Computed values

Calculations on a substitutional Pb impurity at the Al site (Pb_Al) (5-fold site) in andalusite (Al2SiO5) (1 in 8) with PBEsol (remark: doubtful: the moment doesn't fit the electron count, so bands are partly filled on this k-mesh) yield a total spin magnetic moment of the cell of 0.500 μ_B and a maximum site-projected spin moment of 0.091 μ_B.
With LDA+U+SOC, we obtain for a substitutional La impurity at the Mo site (La_Mo) in molybdenite (MoS2) [P63/mmc, no. 194] (1 in 8) (remark: doubtful) a total spin magnetic moment of the cell of 1.738 μ_B, a maximum site-projected spin moment of 0.221 μ_B and a magnitude of the largest atomic orbital magnetic moment of 0.058 μ_B.
Calculations on a substitutional Cd impurity at the Ti site (Cd_Ti) in LiNbO3-type MgTiO3 (1 in 8) with PBEsol+SOC yield a total spin magnetic moment of the cell of 1.998 μ_B, a maximum site-projected spin moment of 0.266 μ_B and a magnitude of the largest atomic orbital magnetic moment of 0.017 μ_B.
With HLE16, we obtain for a substitutional F impurity at the O site (F_O) (next to 2 Hf and 1 Mn) in HfMnO4 [P2/c, no. 13] (1 in 16) (remark: not the ground state) a total spin magnetic moment of the cell of 13 μ_B and a maximum site-projected spin moment of 4.049 μ_B.
Calculations on a substitutional Mn impurity at the Si site (Mn_Si) in chalcopyrite ZnSiP2 [I-42d, no. 122] (1 in 10) with PBEsol+SOC yield a total spin magnetic moment of the cell of 3 μ_B, a maximum site-projected spin moment of 2.967 μ_B and a magnitude of the largest atomic orbital magnetic moment of 0.011 μ_B.
Calculations on a substitutional Al impurity at the Ge site (Al_Ge) (4-fold site) in MgGe2O5 [C2/c, no. 15] (1 in 8) with BEEF-vdW yield a total spin magnetic moment of the cell of 1 μ_B and a maximum site-projected spin moment of 0.125 μ_B.
Calculations on a neutral Ba vacancy in BaSrFe2O6 [P4/mmm] (40-atom cell) with AM05 (remark: doubtful) yield a total spin magnetic moment of the cell of 29.6 μ_B.
Calculations on neutral interstitial H (H_i) in Na5H4F [R-3m, no. 166] (30-atom cell) with PBEsol yield a total spin magnetic moment of the cell of 1 μ_B and a maximum site-projected spin moment of 0.041 μ_B.
With mBEEF, we obtain for Pb substituting for Tl in Na2AgTlF6 [R3] (1 in 4) a total spin magnetic moment of the cell of 1 μ_B and a maximum site-projected spin moment of 0.223 μ_B.
With LDA (VWN), we obtain for a neutral Sr vacancy in Na2SrO2 [P-3m1] (45-atom cell) a total spin magnetic moment of the cell of 2 μ_B and a maximum site-projected spin moment of 0.193 μ_B.
With HSE06, we obtain for a neutral As vacancy (site 4 of 7) in InGa5AlAs7 [R3m] (42-atom cell) (remark: doubtful) a total spin magnetic moment of the cell of 0.500 μ_B and a maximum site-projected spin moment of 0.131 μ_B.
Calculations on Au substituting for Mg in orthorhombic MgGeN2 [Pna21] (1 in 8) with LDA yield a total spin magnetic moment of the cell of 0.914 μ_B and a maximum site-projected spin moment of 0.298 μ_B.
With r2SCAN, we obtain for a substitutional Pb impurity at the Sc site (Pb_Sc) in Sc4C3 [I-43d, no. 220] (1 in 16) a total spin magnetic moment of the cell of 1 μ_B and a maximum site-projected spin moment of 0.073 μ_B.
Calculations on a substitutional N impurity at the O site (N_O) (site 2 of 6) in TaNbO5 [C2, no. 5] (5% N) with TASK yield a total spin magnetic moment of the cell of 0.991 μ_B and a maximum site-projected spin moment of 0.622 μ_B.
With r2SCAN, we obtain for a substitutional Fe impurity at the In site (Fe_In) in AgInTe2 [I-42d, no. 122] (1 in 10) a total spin magnetic moment of the cell of 5 μ_B and a maximum site-projected spin moment of 3.637 μ_B.
With HSE06+D3(BJ), we obtain for a substitutional As impurity at the Se site (As_Se) (site 2 of 5) in In7GaTe3Se5 [P3m1, no. 156] (1 in 15) (remark: doubtful) a total spin magnetic moment of the cell of 0.500 μ_B and a maximum site-projected spin moment of 0.130 μ_B.